Computed values

| formula | case | theory | result |
|---|---|---|---|
| solid Si6O7Cl10 (SMILES Cl[Si]1(Cl)O[Si](Cl)(Cl)O[Si]2(Cl)O[Si](Cl)(Cl)O[Si](Cl)(Cl)O[Si](Cl)(O1)O2) | molecular crystal, sp. gr. P21/m, Z(primitive) = 2 | rev-vdW-DF2 | average silicon–chlorine bond length 2.031 Å; average silicon–oxygen bond length 1.623 Å; smallest intermolecular Cl–Si separation 3.82 Å; closest approach of chlorine atoms in different molecules 3.54 Å; smallest intermolecular Cl–O separation 3.51 Å |
| solid C8H18Cl4Si2 (SMILES CC(C)(C)[Si](Cl)(Cl)[Si](Cl)(Cl)C(C)(C)C) | crystalline molecular solid, P-1 symmetry, primitive-cell Z = 1 | rev-vdW-DF2 | average silicon–chlorine bond length 2.084 Å; average silicon–carbon bond length 1.899 Å; mean Si-Si bond length 2.371 Å; closest approach of hydrogen atoms in different molecules 2.33 Å; smallest intermolecular Cl–H separation 2.98 Å; smallest intermolecular Cl–C separation 3.58 Å |